Computed values

RuFe2Si [F-43m, #216] | r2SCAN | colour CIELAB (L*) 83 | colour CIELAB (a*) -4 | colour CIELAB (b*) 12 | colour CIELAB (C*) 13
Al3CuCa [I4mm, #107] | r2SCAN | colour CIELAB (L*) 80 | colour CIELAB (a*) 1 | colour CIELAB (b*) 1 | colour CIELAB (C*) 1
CoMoNb [Fddd, #70] | r2SCAN | colour CIELAB (L*) 83 | colour CIELAB (a*) -1 | colour CIELAB (b*) 2 | colour CIELAB (C*) 2
HfTa5 [Cmmm] | r2SCAN | colour CIELAB (L*) 72 | colour CIELAB (a*) 17 | colour CIELAB (b*) 7 | colour CIELAB (C*) 18
GaPt6Cr [P4/mmm, #123] | r2SCAN | colour CIELAB (L*) 81 | colour CIELAB (a*) 3 | colour CIELAB (b*) -2 | colour CIELAB (C*) 3
Au7Ca2 [Cmcm, #63] | r2SCAN | colour CIELAB (L*) 83 | colour CIELAB (a*) 2 | colour CIELAB (b*) 11 | colour CIELAB (C*) 11
GaZn3Ir4 [I4/mmm, #139] | r2SCAN | colour CIELAB (L*) 69 | colour CIELAB (a*) -3 | colour CIELAB (b*) -6 | colour CIELAB (C*) 7
VNbB4 [Immm, #71] | r2SCAN | colour CIELAB (L*) 83 | colour CIELAB (a*) 1 | colour CIELAB (b*) 17 | colour CIELAB (C*) 17
Ca2LaRhPt2Pb3 [Amm2] | r2SCAN | colour CIELAB (L*) 77 | colour CIELAB (a*) -1 | colour CIELAB (b*) 4 | colour CIELAB (C*) 4
MnCrNb2 [P4/mmm, #123] | r2SCAN | colour CIELAB (L*) 81 | colour CIELAB (a*) -1 | colour CIELAB (b*) -2 | colour CIELAB (C*) 2
SrPd2ZnAl [I-4m2] | r2SCAN | colour CIELAB (L*) 87 | colour CIELAB (a*) 1 | colour CIELAB (b*) 15 | colour CIELAB (C*) 15
Zn2Au5Pd4 [P2/m, #10] | r2SCAN | colour CIELAB (L*) 80 | colour CIELAB (a*) 0.00 | colour CIELAB (b*) 4 | colour CIELAB (C*) 4
Y4ScZn5 [P4/mmm] | r2SCAN | colour CIELAB (L*) 75 | colour CIELAB (a*) 0.00 | colour CIELAB (b*) 0.00 | colour CIELAB (C*) 0.00
YbPrSe3 [Cmcm, #63] | r2SCAN+rVV10 | colour CIELAB (L*) 55 | colour CIELAB (a*) -1 | colour CIELAB (b*) -1 | colour CIELAB (C*) 1
Pt2MgY [P4/mmm, #123] | r2SCAN | colour CIELAB (L*) 87 | colour CIELAB (a*) 0.00 | colour CIELAB (b*) 17 | colour CIELAB (C*) 17
Pt5SrGe2 [Immm, #71] | r2SCAN | colour CIELAB (L*) 79 | colour CIELAB (a*) -1 | colour CIELAB (b*) 0.00 | colour CIELAB (C*) 1
ordered Mg0.4Zn0.6 [Cmce, #64] | r2SCAN | colour CIELAB (L*) 91 | colour CIELAB (a*) -1 | colour CIELAB (b*) 1 | colour CIELAB (C*) 1
SnTi6N [R-3m, #166] | r2SCAN | colour CIELAB (L*) 82 | colour CIELAB (a*) -4 | colour CIELAB (b*) 8 | colour CIELAB (C*) 9
AlIr2TiLa [I-4m2, #119] | r2SCAN | colour CIELAB (L*) 75 | colour CIELAB (a*) -2 | colour CIELAB (b*) -3 | colour CIELAB (C*) 4
CoTh [Cmcm, #63] | r2SCAN | colour CIELAB (L*) 83 | colour CIELAB (a*) 0.00 | colour CIELAB (b*) 2 | colour CIELAB (C*) 2
Pd5Ga2 [Pnma] | r2SCAN | colour CIELAB (L*) 82 | colour CIELAB (a*) 0.00 | colour CIELAB (b*) 3 | colour CIELAB (C*) 3
Pt7Nd3Sb4 [C2/m, #12] | r2SCAN | colour CIELAB (L*) 75 | colour CIELAB (a*) 1 | colour CIELAB (b*) -1 | colour CIELAB (C*) 2
AlNiPd2 [I4/mmm, #139] | r2SCAN | colour CIELAB (L*) 80 | colour CIELAB (a*) 1 | colour CIELAB (b*) 2 | colour CIELAB (C*) 2
ZnAu6Sb [C2/m, #12] | r2SCAN | colour CIELAB (L*) 85 | colour CIELAB (a*) 2 | colour CIELAB (b*) 4 | colour CIELAB (C*) 4
RhSn4 [I41/acd] | r2SCAN | colour CIELAB (L*) 83 | colour CIELAB (a*) 0.00 | colour CIELAB (b*) -1 | colour CIELAB (C*) 1
Li2AgIn8 [P4/mmm] | r2SCAN | colour CIELAB (L*) 93 | colour CIELAB (a*) 0.00 | colour CIELAB (b*) 1 | colour CIELAB (C*) 1
Ru2BaBP [I4mm, #107] | r2SCAN | colour CIELAB (L*) 68 | colour CIELAB (a*) 1 | colour CIELAB (b*) -1 | colour CIELAB (C*) 1
ZnIn6Sn2 [C2/m] | r2SCAN | colour CIELAB (L*) 96 | colour CIELAB (a*) 0.00 | colour CIELAB (b*) 0.00 | colour CIELAB (C*) 0.00
Sn3MgSr [I-4m2, #119] | r2SCAN | colour CIELAB (L*) 81 | colour CIELAB (a*) -3 | colour CIELAB (b*) -4 | colour CIELAB (C*) 5
Zn3AuNi [P2_1/m, #11] | r2SCAN | colour CIELAB (L*) 81 | colour CIELAB (a*) 2 | colour CIELAB (b*) -2 | colour CIELAB (C*) 3
strontium digermanide [P6_3mc, #186] | r2SCAN | colour CIELAB (L*) 73 | colour CIELAB (a*) 1 | colour CIELAB (b*) -5 | colour CIELAB (C*) 5
La5As4Br [I4/m, #87] | r2SCAN+rVV10 | colour CIELAB (L*) 62 | colour CIELAB (a*) -4 | colour CIELAB (b*) 2 | colour CIELAB (C*) 5